| Crystal | Space group | System | Theory | Remark | Result |
|---|---|---|---|---|---|
| Al$_{3}$Li | Pm$\bar{3}$m, cubic | Al_Li antisite paired with an Li interstitial, most stable of the geometries considered | r2SCAN + dilute-defect thermodynamics with r2SCAN vibrations | not checked against measurements | lg c$_{d}$ at thermal equilibrium, 400 °C, stoichiometric material, c$_{d}$ per lattice site -15.4; log10 of the equilibrium defect concentration per lattice site at 400 °C with 0.2 at.% excess Al -15.4; log10 of the equilibrium defect concentration per lattice site at 400 °C with 0.2 at.% excess Li -15.4 |
| the gas-phase reaction CHCCHCHCHO → CHCHCCH + HCO | - | - | a collision-limit estimate on CCSD(T)//PBE0-D3(BJ) with Lindemann falloff | not checked against measurements | upper bound on the rate constant as log10(k/s⁻¹), 300 °C, 100 Pa N$_{2}$ -17.7 |
| borophosphosilicate glass with three B and two P to 14 Si (modelled as Si28B6P4O75) | - | reaction Si-O + HF → Si-F + H-O of one molecule with one Si-O bond, at one 1.62 Å bond picked as typical, with the attacked Si bonded to 4 O, and the leaving O to 2 Si at an angle of 143° to the bond | r2SCAN+rVV10 | the glass is a bond-switching model; the highest of 2 saddles | zero-point correction to E$_{TS}$, with the free gas and the empty glass as reference 0.02 eV |
| bare Mo(110) versus amorphous SiO2 with 4.1 OH per nm² | - | initial uptake of tricarbonyl(trimethylenemethane)ruthenium after the inhibitor acetylacetone (enol) (100 Pa; a layer with a one-molecule gap in each cell wherever it stays), precursor at 10 Pa | transition-state theory on r2SCAN+rVV10 (no better than guessing on published processes) | this method missed its lab check on sticking probabilities; first steps on ideal surfaces, not a film's selectivity; one patch of a glass that a learned potential made; the limits are for a further step that takes 1 s or no time; the reference surface relaxed to a lower form; the slab has a lower form; this approach missed its lab check on selectivity; uptake on Mo(110) is rough | minimum log10 ratio of the uptake rate on Mo(110) to that on SiO$_{2}$ at 250 °C 2.4; minimum log10 ratio of the uptake rate on Mo(110) to that on SiO$_{2}$ at 350 °C 0.3; maximum log10 ratio of uptake rates, Mo(110) over SiO$_{2}$, at 250 °C (upper bound) 3.9; maximum log10 ratio of uptake rates, Mo(110) over SiO$_{2}$, at 350 °C (upper bound) 5.4 |